Compound & Symmetry & Functional & net spin moment [μB/atom] \\
\hline
Zn2CoGaN & P4/mmm & GGA-PBE & 0.09 \\